Computed values

HSE06 gives the F-Cl pair (F$_\text{O}$–Cl$_\text{O}$) in baddeleyite (ZrO$_{2}$) (charge +1, spin 1/2, on the O site with 3 Zr at a mean 2.09 Å and the O site with 3 Zr at a mean 2.09 Å, about C1 symmetry, nucleus: Cl with 3 Zr at 2.45 to 2.64 Å, 1 F at 2.61 Å and 3 O at 2.69 to 2.79 Å, part of the defect, 2.45 Å from the atom with the most spin) a ³⁵Cl nuclear quadrupole coupling constant e²qQ/h of 10.3 MHz, an asymmetry parameter η of 0.67, a net unpaired spin inside the atomic Voronoi polyhedron of 0.022 electrons, a net p-electron spin within the atom's projector augmented-wave sphere of -0.002 electrons and an integrated d spin density inside the atomic PAW sphere of 0.006 electrons.

HSE06 gives the Cl-Al pair (Cl$_\text{C}$–Al$_\text{Si}$) in 4H-SiC (4H polytype, charge +1, spin 1/2, on the hexagonal site of C and the hexagonal site of Si, about Cs symmetry, nucleus: Cl with 3 Si at 2.24 to 2.48 Å and 1 Al at 2.30 Å, part of the defect, 2.48 Å from the atom with the most spin) a ³⁵Cl nuclear quadrupole coupling constant e²qQ/h of 12.5 MHz, an asymmetry parameter η of 0.86, a net unpaired spin inside the atomic Voronoi polyhedron of 0.021 electrons, a s-projected spin magnetization within the atom's PAW sphere of 0.007 electrons, a net p-electron spin within the atom's projector augmented-wave sphere of 0.005 electrons and an integrated d spin density inside the atomic PAW sphere of 0.003 electrons.

HSE06 gives the Zr-Cl pair (Zr$_\text{Al}$–Cl$_\text{O}$) in alpha-Al$_{2}$O$_{3}$ in #167 (charge +1, spin 1/2, about C1 symmetry, nucleus: Cl with 3 Al at 2.13 to 2.27 Å and 1 Zr at 2.39 Å, part of the defect, 2.39 Å from the atom with the most spin) a ³⁵Cl nuclear quadrupole coupling constant e²qQ/h of 14.6 MHz, an asymmetry parameter η of 0.80, a net unpaired spin inside the atomic Voronoi polyhedron of 0.046 electrons, a net p-electron spin within the atom's projector augmented-wave sphere of -0.004 electrons and an integrated d spin density inside the atomic PAW sphere of 0.019 electrons.